Calculated properties

| Formula | Symmetry | Functional | Result |
|---|---|---|---|
| SrPbZr2O6 | Pmm2 | HSE06 | calculated band gap 4.64 eV |
| C₂InNb | P6₃mc | PBEsol | volume 15.2 Å³/atom |
| AlBN₂ | P3m1 | GW (G0W0 from PBE) | calculated smallest direct gap 6.732 eV |
| ordered AlP₀.₂₅As₀.₅Sb₀.₂₅ | I4̄2m | PBE | elastic constant C33 100.4 GPa; elastic constant C44 50.10 GPa; Poisson's ratio (Hill average) 0.247; Vickers hardness (empirical estimate) 5.918 GPa; longitudinal speed of sound in a polycrystal 5.783 km/s; transverse speed of sound in a polycrystal 3.350 km/s |